Calculated properties

| compound | symmetry | case | functional | remark | result |
|---|---|---|---|---|---|
| diamond cubic Si | Fd-3m | Ag on Si's site | r²SCAN with HSE06 band edges | unreliable, as a larger cell changes the relaxation energy greatly | relaxation energy (electron capture at charge +1) 0.12 eV |
| GaAs | - | Rh_i, net spin 1 μB at charge 0 and 0 μB at charge -1 | DFT-r2SCAN | such values missed their lab check | relaxation energy (charge 0, from the geometry of charge -1) 0.26 eV; relaxation energy (charge -1, from the geometry of charge 0) 0.41 eV |
| theta-Al2O3 | C2/m | Si_Al, on the Al site with 4 O neighbours at a mean 1.77 Å, net spin 0 μB at charge +1 and 1 μB at charge 0 | DFT-HSE06 | one charge is never the lowest (negative U); from an extrapolated curve; such values missed their lab check | relaxation energy (charge 0, from the geometry of charge +1) 2.09 eV; Huang Rhys factor (charge 0, from the geometry of charge +1) 31 |
| cubic Y2O3 | Ia-3 | Cu_Y, on the Y site with 6 O neighbours at a mean 2.28 Å, net spin 1 μB at charge +1 and 2 μB at charge 0, in a metastable form at charge 0 | DFT-HSE06 | such values missed their lab check | relaxation energy (charge +1, from the geometry of charge 0) 1.11 eV; Huang Rhys factor (charge +1, from the geometry of charge 0) 25; effective phonon energy (charge +1, along the +1/0 configuration coordinate) 40 meV; relaxation energy (charge 0, from the geometry of charge +1) 1.30 eV; Huang Rhys factor (charge 0, from the geometry of charge +1) 29; effective phonon energy (charge 0, along the +1/0 configuration coordinate) 40 meV |